Computed values

Within optB88-vdW on rev-vdW-DF2 geometries, an ordered monolayer of the thiol C8H18S (R-SH → RS* + ½ H2, R = octyl) on unmodified copper (100) (3.94 molecules per nm², 1 per cell) (remark: not checked against measurements; noisy by about 0.05 eV) is found to have a substrate workfunction (WF) before SAM deposition of 4.82 eV.